Computed values

transition-state theory on rev-vdW-DF2//r2SCAN+rVV10 predicts that bis(ethylbenzene)molybdenum adsorbed on clean TiN(100) (1.16 nm² cell) (remark: not checked against measurements; a structure isn't fully relaxed) has an Arrhenius parameter E_a of molecular desorption at 250 °C of 0.93 eV, a log10(k_des/s⁻¹) for molecular desorption at 150 °C of 6.9, a log10(k_des/s⁻¹) for molecular desorption at 250 °C of 9.0, a log10(k_des/s⁻¹) for molecular desorption at 350 °C of 10.4 and a log10(k_des/s⁻¹) for molecular desorption at 450 °C of 11.4.

transition-state theory on HSE06-D3(BJ)//r2SCAN+rVV10 gives trichloro(cyclopentadienyl)hafnium adsorbed on a full inhibitor layer of acetic acid (bound by AcOH + OH* → C2H3O2* + H2O; 3.4 per nm²) on a-SiO2 slab with 4.1 surface OH per nm² (1.45 nm² cell) (remark: not checked against measurements; one patch of a glass that a learned potential made; the slab has a lower form; with estimated vibrations) an Arrhenius parameter E_a of molecular desorption at 250 °C of 0.94 eV, a log10(k_des/s⁻¹) for molecular desorption at 150 °C of 8.4, a log10(k_des/s⁻¹) for molecular desorption at 250 °C of 10.5 and a log10(k_des/s⁻¹) for molecular desorption at 350 °C of 11.9.